{"formula": "cobalt(II) selenide", "sg": "P63/mmc, #194", "case": "[0001] axis strained by -3.6%, remaining dimensions unchanged", "xc": "DFT (LDA)", "remark": "doubtful", "⟨v_F⟩ [10⁵ m/s]": 3.511}
{"formula": "CdFeOS", "sg": "R3m, #160", "case": "uniaxial [0001] strain of -1.5%", "xc": "DFT-PBE", "⟨v_F⟩ [10⁵ m/s]": 1.749, "degree of spin polarisation around E_F [%]": -59.24, "highest spin moment of any atom [μ_B]": 3.318}
{"formula": "Au2In", "sg": "I4/mmm, #139", "xc": "LAK", "remark": "doubtful", "⟨v_F⟩ [10⁵ m/s]": 12.87}
{"formula": "Ti2PtAu", "sg": "P4/mmm, #123", "case": "at the lattice parameters of Ti2PtCu", "xc": "SCAN", "remark": "doubtful", "⟨v_F⟩ [10⁵ m/s]": 3.477}
{"formula": "HfPbGe2", "sg": "P-4m2, #115", "xc": "rSCAN", "⟨v_F⟩ [10⁵ m/s]": 4.121}
{"formula": "ordered Cd0.5Hg0.5Te", "sg": "P-6m2, #187", "case": "pressure: 1 GPa", "xc": "DFT (LDA)", "⟨v_F⟩ [10⁵ m/s]": 4.215}
{"formula": "InBNSb", "sg": "P3m1, #156", "xc": "DFT-PBEsol", "⟨v_F⟩ [10⁵ m/s]": 4.228}
{"formula": "delta2-molybdenum mononitride", "xc": "DFT-PBEsol", "remark": "doubtful", "⟨v_F⟩ [10⁵ m/s]": 3.781}